With r²SCAN, we obtain for V7O8 (I-42m) a formation energy of -2.37 eV per atom.